| crystal | case | theory | remark | initial-state contribution to the O 1s binding energy shift from the average over O atoms in the defect-free film [eV] | initial-state O 1s core-level binding energy shift relative to the same atom in the defect-free structure [eV] |
|---|---|---|---|---|---|
| amorphous In-Ga-Zn-O (In:Ga:Zn = 1:4:1) | O atom (bonded to 2 Ga and 1 Zn; 2.50 Å from the defect) at interstitial H (charge -1; as H on metal; nearest metals Ga at 1.6 Å, Zn at 1.8 Å, Ga at 2.8 Å, Ga at 2.9 Å and In at 3.1 Å) | r²SCAN | not checked against measurements; a learned potential made the glass; usually not the lowest form at this charge; includes a lasting rearrangement of the glass; without the cell's charged background, about 0.2 eV higher per unit of positive charge; with the core hole its sign may differ | -0.37 | -0.21 |
| a-In-Ga-O (cation ratio In:Ga = 1:2) | O atom (bonded to 1 In and 2 Ga; 3.51 Å from the defect) (the lower in shift of 2 such) at an O vacancy (charge +2; the missing O was bonded to 2 In and 1 Ga; nearest metals In at 1.6 Å, Ga at 2.6 Å, In at 2.6 Å, Ga at 3.1 Å and Ga at 3.6 Å) | r²SCAN | not checked against measurements; a learned potential made the glass; includes a lasting rearrangement of the glass; without the cell's charged background, about 0.2 eV higher per unit of positive charge; with the core hole its sign may differ | -0.82 | 0.04 |
| amorphous In-Ga-Zn oxide (In:Ga:Zn = 2:3:1) | O atom (bonded to 3 Ga; 2.50 Å from the defect) at an O vacancy holding one H (charge +1; as H on metal; the missing O was bonded to 2 Ga and 1 Zn; nearest metals Ga at 1.7 Å, Zn at 2.2 Å, Ga at 2.2 Å, Zn at 2.8 Å and Ga at 3.2 Å) | r²SCAN | not checked against measurements; a learned potential made the glass; includes a lasting rearrangement of the glass; without the cell's charged background, about 0.2 eV higher per unit of positive charge; with the core hole its sign may differ | 1.05 | 0.31 |
| Ga2O3 with an amorphous structure | O atom (bonded to 3 Ga; 3.22 Å from the defect) at interstitial H (charge -1; as H on metal; nearest metals Ga at 1.6 Å, Ga at 2.0 Å, Ga at 2.7 Å, Ga at 2.9 Å and Ga at 2.9 Å) | r²SCAN | not checked against measurements; a learned potential made the glass; usually not the lowest form at this charge; without the cell's charged background, about 0.2 eV higher per unit of positive charge; with the core hole its sign may differ | 0.12 | 0.01 |
| a-InGaZnO4 model prepared by cooling at 270 K/ps | O atom (bonded to 1 Ga and 2 Zn; 3.28 Å from the defect) at an O vacancy with one H 3.5 Å away (charge -1; as H on metal; the missing O was bonded to 1 In and 3 Zn; the metals nearest to the vacant site are In at 1.6 Å, In at 1.8 Å, Zn at 2.0 Å, Zn at 3.6 Å and In at 3.9 Å) | r²SCAN | not checked against measurements; a learned potential made the glass; metals trap two of the electrons, and in HSE06 such forms are almost never as stable as charge +1; includes a lasting rearrangement of the glass; without the cell's charged background, about 0.2 eV higher per unit of positive charge; with the core hole its sign may differ | -0.19 | -0.06 |
| a-In-Zn-O (cation ratio In:Zn = 5:1) | O atom (bonded to 2 In and 1 Zn; 3.70 Å from the defect) at an O vacancy holding one H (charge +1; as H on metal; the missing O was bonded to 3 In and 1 Zn; nearest metals In at 2.1 Å, In at 2.2 Å, In at 2.6 Å, Zn at 3.3 Å and In at 3.4 Å) | r²SCAN | not checked against measurements; a learned potential made the glass; without the cell's charged background, about 0.2 eV higher per unit of positive charge; with the core hole its sign may differ | 0.21 | -0.01 |
| amorphous Ga-Zn oxide (Ga:Zn = 2:1) | O atom (bonded to 2 Ga and 1 Zn; 3.64 Å from the defect) at an O vacancy holding one H (charge +1; as H on metal; the missing O was bonded to 2 Ga and 1 Zn; nearest metals Ga at 1.8 Å, Zn at 2.1 Å, Ga at 2.7 Å, Ga at 3.6 Å and Ga at 3.6 Å) | r²SCAN | not checked against measurements; a learned potential made the glass; without the cell's charged background, about 0.2 eV higher per unit of positive charge; with the core hole its sign may differ | 0.28 | 0.01 |
| a-In-Zn-O (cation ratio In:Zn = 2:1) | O atom (bonded to 3 In and 1 Zn; 3.60 Å from the defect) at interstitial H (charge +1; as a hydroxyl; nearest metals Zn at 2.5 Å, In at 2.6 Å, In at 2.6 Å, Zn at 2.7 Å and In at 2.8 Å) | r²SCAN | not checked against measurements; a learned potential made the glass; without the cell's charged background, about 0.2 eV higher per unit of positive charge; with the core hole its sign may differ | 0.10 | 0.09 |
| amorphous In-Ga-Zn-O (In:Ga:Zn = 3:1:1) | O atom (bonded to 2 In and 2 Zn; 2.84 Å from the defect) at an O vacancy holding one H (charge +1; as H on metal; the missing O was bonded to 2 In and 2 Zn; nearest metals Zn at 1.7 Å, Zn at 1.8 Å, In at 2.5 Å, In at 2.7 Å and Zn at 3.6 Å) | r²SCAN | not checked against measurements; a learned potential made the glass; without the cell's charged background, about 0.2 eV higher per unit of positive charge; with the core hole its sign may differ | 0.57 | 0.12 |
| amorphous In-Ga-Zn-O (In:Ga:Zn = 10:1:1) | O atom (bonded to 4 In; 2.77 Å from the defect) at interstitial H (charge +1; as a hydroxyl; nearest metals In at 2.5 Å, In at 2.6 Å, In at 2.6 Å, In at 2.7 Å and In at 3.2 Å) | r²SCAN | not checked against measurements; a learned potential made the glass; without the cell's charged background, about 0.2 eV higher per unit of positive charge; with the core hole its sign may differ | 0.40 | 0.10 |
| amorphous In-Ga-Zn-O (In:Ga:Zn = 5:1:3) | O atom (bonded to 4 In; 2.43 Å from the defect) at an O vacancy holding one H (charge -1; as H on metal; the missing O was bonded to 4 In; nearest metals In at 1.8 Å, In at 1.9 Å, In at 2.1 Å, In at 2.8 Å and Ga at 3.7 Å) | r²SCAN | not checked against measurements; a learned potential made the glass; it may ionize in a larger cell; metals trap two of the electrons, and in HSE06 such forms are almost never as stable as charge +1; without the cell's charged background, about 0.2 eV higher per unit of positive charge; with the core hole its sign may differ | -0.03 | -0.22 |
| a-Ga-Zn-O (cation ratio Ga:Zn = 1:5) | O atom (bonded to 1 Ga and 3 Zn; 3.61 Å from the defect) at interstitial H (charge +1; as a hydroxyl; nearest metals Zn at 2.4 Å, Zn at 2.5 Å, Zn at 2.6 Å, Zn at 2.8 Å and Zn at 2.8 Å) | r²SCAN | not checked against measurements; a learned potential made the glass; without the cell's charged background, about 0.2 eV higher per unit of positive charge; with the core hole its sign may differ | -0.11 | 0.08 |